* amorphous In-Ga-Zn-O (In:Ga:Zn = 2:3:1), O atom (bonded to 1 In and 2 Ga; 2.83 Å from the defect) at interstitial H (charge -1; as a hydroxyl; nearest metals Ga at 2.4 Å, Ga at 2.5 Å, In at 2.6 Å, Ga at 2.8 Å and In at 3.2 Å): HSE06 on r2SCAN geometries (remark: such values missed their lab check; a learned potential made the glass; the structure isn't a minimum in HSE06; metals trap two of the electrons, and in HSE06 such forms are almost never as stable as charge +1) C_Q(¹⁷O) 5.25 MHz
* amorphous oxide of In and Zn in the atomic ratio 1:5, O atom (bonded to 1 In and 3 Zn; 3.16 Å from the defect) at an O vacancy (charge 0; the missing O was bonded to 1 In and 3 Zn; nearest metals Zn at 1.6 Å, Zn at 2.1 Å, Zn at 2.3 Å, In at 2.6 Å and Zn at 3.3 Å): r2SCAN meta-GGA (remark: such values missed their lab check; a learned potential made the glass; the sign means little, as η is near 1) C_Q(¹⁷O) 1.19 MHz, η_Q 0.95
* melt-quenched amorphous InGaZnO₄ (quench rate 3 K/ps), O atom (bonded to 3 Ga; 2.94 Å from the defect) at an O vacancy (charge +2; the missing O was bonded to 3 Ga; nearest metals Ga at 1.6 Å, Ga at 2.1 Å, Ga at 2.7 Å, Ga at 2.7 Å and In at 3.2 Å): HSE06 on r2SCAN geometries (remark: such values missed their lab check; a learned potential made the glass; includes a lasting rearrangement of the glass) C_Q(¹⁷O) 5.30 MHz
* amorphous In-Ga-Zn-O (In:Ga:Zn = 2:1:1), O atom (bonded to 2 In, 1 Ga and 1 Zn; 3.98 Å from the defect) at interstitial H (charge +1; as a hydroxyl; nearest metals Zn at 2.5 Å, In at 2.6 Å, Zn at 2.7 Å, Ga at 2.9 Å and Zn at 2.9 Å): LAK on r2SCAN geometries (remark: such values missed their lab check; a learned potential made the glass; includes a lasting rearrangement of the glass) C_Q(¹⁷O) 2.57 MHz
* amorphous In-Ga-Zn-O (In:Ga:Zn = 3:2:1), O atom (bonded to 2 In, 1 Ga and 1 Zn at 1.87 to 2.21 Å), defect-free quenched configuration #3: LAK on r2SCAN geometries (remark: such values missed their lab check; a learned potential made the glass; the sign means little, as η is near 1) C_Q(¹⁷O) -2.68 MHz
* amorphous In-Ga-Zn-O (In:Ga:Zn = 5:1:3), O atom (bonded to 1 Ga and 2 Zn; 2.87 Å from the defect) at an O vacancy holding two H (charge 0; as two H on metals; the missing O was bonded to 2 In, 1 Ga and 1 Zn; nearest metals Zn at 2.1 Å, Ga at 2.1 Å, In at 2.2 Å, In at 2.3 Å and In at 3.4 Å): HSE06 on r2SCAN geometries (remark: such values missed their lab check; a learned potential made the glass; the sign means little, as η is near 1) C_Q(¹⁷O) 4.45 MHz
* amorphous oxide of Ga and Zn in the atomic ratio 2:1, O atom (bonded to 2 Ga and 1 Zn at 1.83 to 1.95 Å) (the highest in coupling of 4 such), defect-free quenched configuration #6: LAK on r2SCAN geometries (remark: such values missed their lab check; a learned potential made the glass) C_Q(¹⁷O) 5.17 MHz
* amorphous oxide of In and Ga in the atomic ratio 2:1, O atom (bonded to 4 In; 3.53 Å from the defect) at interstitial H (charge +1; as a hydroxyl; nearest metals In at 2.5 Å, In at 2.7 Å, In at 2.7 Å, In at 2.8 Å and In at 2.9 Å): LAK on r2SCAN geometries (remark: such values missed their lab check; a learned potential made the glass) C_Q(¹⁷O) 1.99 MHz
* amorphous In-Ga-Zn-O (In:Ga:Zn = 1:4:1), O atom (bonded to 3 Ga; 2.77 Å from the defect) at an O vacancy (charge 0; the missing O was bonded to 1 In and 3 Ga; nearest metals Ga at 1.5 Å, Ga at 2.0 Å, Ga at 2.4 Å, In at 2.5 Å and Ga at 3.2 Å): r2SCAN meta-GGA (remark: such values missed their lab check; a learned potential made the glass) C_Q(¹⁷O) 5.23 MHz, η_Q 0.21
* amorphous In-Ga-Zn oxide (In:Ga:Zn = 2:1:3), O atom (bonded to 4 Zn; 2.89 Å from the defect) at an O vacancy holding two H (charge 0; as two H on metals; the missing O was bonded to 1 Ga and 3 Zn; nearest metals Zn at 1.9 Å, Zn at 2.0 Å, Zn at 2.5 Å, Ga at 3.2 Å and Zn at 3.3 Å): r2SCAN meta-GGA (remark: such values missed their lab check; a learned potential made the glass) C_Q(¹⁷O) 2.98 MHz, η_Q 0.23
* amorphous In-Zn oxide (In:Zn = 5:1), O atom (bonded to 3 In and 1 Zn; 3.67 Å from the defect) at an O vacancy holding one H (charge +1; as H on metal; the missing O was bonded to 3 In; nearest metals In at 1.9 Å, In at 2.0 Å, In at 2.1 Å, Zn at 3.5 Å and In at 3.5 Å): r2SCAN meta-GGA (remark: such values missed their lab check; a learned potential made the glass) C_Q(¹⁷O) 2.10 MHz, η_Q 0.54
* amorphous oxide of In and Ga in the atomic ratio 1:2, O atom (bonded to 3 Ga; 3.31 Å from the defect) at interstitial H (charge -1; as H on metal; nearest metals Ga at 1.5 Å, In at 2.7 Å, Ga at 2.8 Å, Ga at 3.5 Å and Ga at 3.6 Å): r2SCAN meta-GGA (remark: such values missed their lab check; a learned potential made the glass; usually not the lowest form at this charge; includes a lasting rearrangement of the glass) C_Q(¹⁷O) 4.96 MHz, η_Q 0.79
* amorphous oxide of Ga and Zn in the atomic ratio 1:2, O atom (bonded to 1 Ga and 3 Zn; 3.93 Å from the defect) at interstitial H (charge -1; as a hydroxyl; nearest metals Zn at 2.4 Å, Zn at 2.5 Å, Ga at 2.6 Å, Zn at 2.7 Å and Ga at 3.2 Å): r2SCAN meta-GGA (remark: such values missed their lab check; a learned potential made the glass; the structure isn't a minimum in HSE06; metals trap two of the electrons, and in HSE06 such forms are almost never as stable as charge +1; includes a lasting rearrangement of the glass) C_Q(¹⁷O) -2.88 MHz, η_Q 0.54
* amorphous In-Zn oxide (In:Zn = 2:1), O atom (bonded to 1 In and 3 Zn; 3.11 Å from the defect) at interstitial H (charge +1; as a hydroxyl; nearest metals Zn at 2.4 Å, Zn at 2.5 Å, In at 2.6 Å, Zn at 2.6 Å and Zn at 3.0 Å): LAK on r2SCAN geometries (remark: such values missed their lab check; a learned potential made the glass) C_Q(¹⁷O) 1.93 MHz
* amorphous oxide of In and Zn in the atomic ratio 1:3, O atom (bonded to 2 In and 2 Zn at 1.95 to 2.21 Å), defect-free quenched configuration #5: r2SCAN with semicore states (remark: such values missed their lab check; a learned potential made the glass) C_Q(¹⁷O) 2.32 MHz
* amorphous oxide of In and Ga in the atomic ratio 1:1, O atom (neighbours Ga at 1.82 Å (which has 5 O), In at 2.19 Å (5 O), In at 2.23 Å (6 O), In at 2.58 Å (7 O); 2.36 Å from the defect) at an O vacancy with one H 2.4 Å away (charge -1; as H on metal; the missing O was bonded to 1 In and 2 Ga; the metals nearest to the vacant site are Ga at 1.3 Å, In at 1.9 Å, Ga at 2.2 Å, Ga at 3.6 Å and In at 3.6 Å): r2SCAN meta-GGA (remark: such values missed their lab check; a learned potential made the glass; metals trap two of the electrons, and in HSE06 such forms are almost never as stable as charge +1) C_Q(¹⁷O) 2.29 MHz, η_Q 0.42